Simulation summary

Within optB88-vdW, the (101) facet of intermetallic Ti₄IrRh (P4/mmm, No. 123) (d_slab = 11.6 Å) is found to have an electron work function of 2.9 eV.